Computed values

Formula, Case, Method, Remark, Shortest bond from adsorbate I to surface Mo [Å], C-H bond length within the adsorbate [Å], C-C bond length within the adsorbate [Å], C-I bond length within the adsorbate [Å]
CH3CH2I adsorbed on Mo(110) precovered with 2.3 acac per nm², "1.75 nm² cell, acac: acetylacetonate", rev-vdW-DF2, the layer has a lower arrangement that the search missed, 2.77, 1.10, 1.51, 2.28